{"formula": "hydroxylated wz-ZnO(0001) with 5.6 bridging OH per nm²", "case": "reaction O-H* + SnBr4 → O-SnBr3* + HBr (first ligand exchange), periodic surface cell, 1.08 nm²", "xc": "HSE06-D3(BJ)//r2SCAN+rVV10", "remark": "r2SCAN+rVV10 missed its lab check on barriers; a higher saddle may lie on the way; the path ends above the lowest product, and the step's own rise may be far lower; the polar slab has an unscreened field; the saddle covers only a later part of the step; the saddle may be that of another motion", "overall energy barrier including desorption (largest rise from any state to a later one) [eV]": 2.87}
{"formula": "fluorinated α-Al2O3(0001) with 15.3 F/nm²", "case": "ligand transfer F* + SnCl4 → Cl* + SnFCl3, which hands Cl to a top Al atom (originally bonded to 3 O and 3 F), 1.37 nm^2 surface supercell", "xc": "rev-vdW-DF2//r2SCAN+rVV10", "remark": "r2SCAN+rVV10 missed its lab check on barriers; a lower path may exist; a surface atom is also pulled from its site; the product has a lower form", "overall barrier including desorption (largest rise from any state to a later one) [eV]": 3.14}
{"formula": "InP (110) surface, no adsorbates", "case": "etch step *PH2 + *PH → *P + PH3(g) (PH3 forming from PH2 and a neighbouring PH; once the site has reacted with 3 HBr), 1.47 nm^2 surface supercell", "xc": "r2SCAN+rVV10", "remark": "not checked against measurements; a better way to the gas may need less; a higher saddle may lie on the way; other bonds change too; the initial surface may have a lower form; the reference surface relaxed to a lower form; the saddle covers only a later part of the step", "overall barrier including desorption (largest rise from any state to a later one) [eV]": 1.76}
{"formula": "outward diffusion of N at the Si/Ti-terminated Ti5Si3(0001) surface", "case": "the most weakly bound atom of an adsorbed layer of 4.2 N atoms/nm² (2 per cell), with the others left on the surface, from its most stable site up to 2.15 Å deep to that on the surface", "xc": "RPBE on rescaled rev-vdW-DF2 geometries", "remark": "not checked against measurements; a whole plane shifted sideways, so it may depend on the slab's size; a lower route may have been missed", "overall activation barrier E_a (not ZPE-corrected) [eV]": 3.05}
{"formula": "GaF3(01-12) + 1 GaF3 unit", "case": "ligand transfer F* + Hacac → acac* + HF, which hands acac to the added Ga atom (originally bonded to 6 F), 2.01 nm^2 surface supercell", "xc": "RPBE//r2SCAN+rVV10", "remark": "r2SCAN+rVV10 missed its lab check on barriers; a bond has opened before the start, over an unknown barrier; a higher saddle may lie on the way; the barrier may be largely the molecule's release from another site; the product has a lower form", "overall barrier including desorption (largest rise from any state to a later one) [eV]": 0.87}
{"formula": "hydroxylated β-Ga2O3(010) (5.8 nm⁻² terminal OH, 5.8 nm⁻² bridging OH)", "case": "etch step *Ga + *OH + HI(g) → *Ga-I + H2O(g) (HI turning OH into H2O), supercell cross-section 1.37 nm²", "xc": "r2SCAN+rVV10", "remark": "not checked against measurements; a barrierless path may exist; a better way to the gas may need less; a higher saddle may lie on the way; the saddle covers only a later part of the step", "overall energy barrier (largest increase from any state to a subsequent one, including desorption) [eV]": 1.41}
{"formula": "near-surface outward diffusion of atomic N in the Sc-terminated ScSi(010) slab", "case": "b > a > c, N adlayer at 10.3 atoms nm⁻², 6 per cell, its weakest-bound atom from the most stable site 2.15–4.3 Å deep to the most stable site no deeper than 2.15 Å, other adatoms left on the surface", "xc": "RPBE on rescaled rev-vdW-DF2 geometries", "remark": "not checked against measurements; a host atom moved far off its site", "overall activation barrier E_a (not ZPE-corrected) [eV]": 1.17}
{"formula": "bare α-quartz SiO2(0001) closed by siloxane bridges", "case": "etch step (*O)2SiF2 + HF(g) + NH3(g) → (*O)SiF3 + *OH + NH3(g) (HF breaking the Si-O back bond, with NH3 as the proton's relay; once the site has reacted with 2 HF), supercell cross-section 1.44 nm²", "xc": "HSE06-D3(BJ)//r2SCAN+rVV10 with a CCSD(T) cluster correction", "remark": "r2SCAN+rVV10 missed its lab check on barriers; a barrierless path may exist; a better way to the gas may need less; a higher saddle may lie on the way; the saddle covers only a later part of the step", "overall energy barrier (largest increase from any state to a subsequent one, including desorption) [eV]": 0.91}
{"formula": "hydroxylated m-HfO2(-111) surface bearing 2.3 terminal and 2.3 bridging OH plus 2.3 H2O per nm²", "case": "reaction O-H* + Ti(OiPr)4 → O-Ti(OiPr)3* + iPrOH (first ligand exchange), periodic surface cell, 1.31 nm²", "xc": "ωB97M-V//r2SCAN+rVV10", "remark": "r2SCAN+rVV10 missed its lab check on barriers; a higher saddle may lie on the way; includes a rearrangement after desorption", "overall energy barrier including desorption (largest rise from any state to a later one) [eV]": 0.76}
{"formula": "bare InAs(110)", "case": "etch step (*As)2(*AsF)InF → the surface without it + InF(g) (InF leaving; once the site has reacted with 1 F2), 1.57 nm² cell", "xc": "rev-vdW-DF2//r2SCAN+rVV10", "remark": "not checked against measurements; a higher saddle may lie on the way; a spin crossing wasn't calculated; it's only for a move to another site; the saddle may be that of another motion", "overall barrier including desorption (largest rise from any state to a later one) [eV]": 1.65}
{"formula": "α-AlF3(01-12) at its fivefold site", "case": "ligand transfer F* + SiBr4 → Br* + SiFBr3, which hands Br to a top Al atom (originally bonded to 5 F), 1.92 nm² cell", "xc": "RPBE//r2SCAN+rVV10", "remark": "r2SCAN+rVV10 missed its lab check on barriers; a more strongly bound state lies off this path; the ligand ends on another atom", "overall barrier including desorption (largest rise from any state to a later one) [eV]": 1.24}
{"formula": "inward diffusion of N at the C49-TiSi2(021) surface terminated by Si", "case": "axes a < c < b, 1.2 N atoms/nm², from its most stable site on the surface to that up to 2.37 Å deep", "xc": "RPBE on rescaled rev-vdW-DF2 geometries", "remark": "not checked against measurements; the real surface would probably be partly covered by its own adatoms", "overall activation barrier E_a (not ZPE-corrected) [eV]": 2.52}
{"formula": "dimerized Si(100)-(2×1), θ(H) = 1 ML, one H on every dimer atom", "case": "reaction Si-H* + NiCp2 → Si-Ni(C5H5)* + CpH (ligand exchange on a hydrogen-ended surface), periodic surface cell, 1.18 nm²", "xc": "HSE06-D3(BJ)//r2SCAN+rVV10", "remark": "not checked against measurements; a spin crossing wasn't calculated; includes a rearrangement after desorption; its electronic state is in doubt", "overall energy barrier including desorption (largest rise from any state to a later one) [eV]": 1.20}
{"formula": "fluorinated monoclinic ZrO2(-111) surface at a F coverage of 18.0 nm⁻²", "case": "ligand transfer F* + TiCl4 → Cl* + TiFCl3, which hands Cl to a top Zr atom (originally bonded to 5 F and 3 O; already with 2 Cl in place of as many F), 1.33 nm^2 surface supercell", "xc": "r2SCAN+rVV10", "remark": "this method missed its lab check on barriers; a lower path may exist; other bonds change too; the ligand ends on another atom; the products lie above the transition state; the saddle covers only part of the step; the starting surface has a lower form; the surface is metastable, as it has a lower form", "overall barrier including desorption (largest rise from any state to a later one) [eV]": 1.38}